DFT results

formula & case & functional & Hf–Cl bond length (avg.) [Å] & average Hf–O(hydroxide) bond length [Å] & mean Hf–O(aqua) distance [Å] & number of hydrogen bonds accepted from the solute by outer-shell water molecules & total number of HBs accepted from the outer solvating waters \\
\hline
aqueous [HfCl(OH)4(H2O)]⁻ & octahedral, singlet & B3LYP-D4/C-PCM with 12 explicit outer waters & 2.668 & 2.063 & 2.254 & 5 & 8 \\
aqueous [HfCl3(OH)(H2O)2] & octahedral, singlet & B3LYP-D4/C-PCM with 12 explicit outer waters & 2.486 & 1.971 & 2.216 & 5 & 3 \\